Computed values

compound	symmetry	method	remark	formation energy [eV per atom]
hexagonal TaNb₂C	P6₃/mmc	MACE-MPA-0 (machine-learned potential)	-	-0.30
tetragonal W₄Rh	I4/mmm	rev-vdW-DF2	-	0.18
tetragonal CSi₂	I4₁/amd	WC	doubtful: it includes the strain energy of another functional's geometry	0.19
tetragonal CuZnAl₄	I4₁/amd	BEEF-vdW	-	-0.02
trigonal BaRhAsO₆	P312	GGA-PBEsol	-	-1.54
trigonal Cd₃HgZn₂Te₆	P3m1	SCAN+rVV10	-	-0.37
hexagonal Na₃AgTe	P6₃/m	r²SCAN	-	-0.56
BaWN3	C2/m	TPSS	doubtful: it includes the strain energy of another functional's geometry	-0.57
HfNb2	P-62m	r²SCAN	-	0.27
tetragonal BaCo₂Sb₂	I4/mmm	TM	-	-0.40
tetragonal Ta₂HfW₅	P4̄m2	r²SCAN	-	0.00
trigonal TaTiC	P31m	r²SCAN+SOC	-	-0.68
monoclinic Sb₃AlSe₂S₂Te₂	Cm	r²SCAN+D3(BJ)+SOC	doubtful: it includes the strain energy of another functional's geometry	-0.39
monoclinic InGa₂BAs₃P	Cm	HSE	-	-0.19
orthorhombic SrLaPd₄As₄	Cmmm	TM	doubtful: it includes the strain energy of another functional's geometry	-0.87
orthorhombic Sn₇C₃	Imm2	GGA-PBEsol	-	0.63
orthorhombic Ti₃B₄	Immm	HSE	doubtful: it includes the strain energy of another functional's geometry	-1.04
tetragonal Pd₂PtAl₃	P4/mmm	SOGGA	-	-0.91
trigonal Hf₃S₄Se₂	P3m1	MACE-MPA-0+D3(BJ) (machine-learned potential)	-	-1.59
rhombohedral TiNb₃Ru	R3m	LDA	-	-0.19
hexagonal SrMgGa₄	P6/mmm	PET-MAD-S 1.6 (machine-learned potential)	-	-0.38
orthorhombic BaAgO₂	Cmmm	GGA-PBEsol	-	-1.42
hexagonal ordered Ba₀.₅Sr₀.₅	P6̄m2	HSE	-	0.03
orthorhombic MgB₂C₂	Pnnm	GGA-PBEsol	-	-0.15